V5Mn6Ge [Cmmm], (010) surface, 6.0 Å film; BEEF-vdW (remark: doubtful); work function 4.85 eV